Calculated properties

| formula | symmetry | system | functional | remark | result |
|---|---|---|---|---|---|
| ThPd2Si2 | I4/mmm | +2.4% biaxial strain in the (001) plane | r2SCAN meta-GGA | - | atomic volume 18.2 Å3/atom |
| Pb3ZnO4 | P4/mmm | - | r²SCAN+rVV10 | without LO-TO splitting | highest optical phonon frequency at Γ 580 cm-1 |